Simulation summary

compound	system	theory	remark	log10(k/s⁻¹) from the adsorbed state at 250 °C
clean (110) facet of W	reaction [C4H9S]* + ZrCl4 → Cl* + [C4H9S]ZrCl3 at a full inhibitor layer of butanethiol (bound by BuSH → C4H9S* + ½ H2; 6.1 per nm²), 10 Pa gas pressure, 1.48 nm² cell	transition-state theory on rev-vdW-DF2//r2SCAN+rVV10	not checked against measurements; from a constrained structure, not a true saddle; the top may be a constrained point on the way into the layer; with estimated vibrations	-27.6